Calculated properties

## WP4(001) slab (space group C2/c, No. 15), 5.4 Å film
r2SCAN+SOC results
WF: 5.2 eV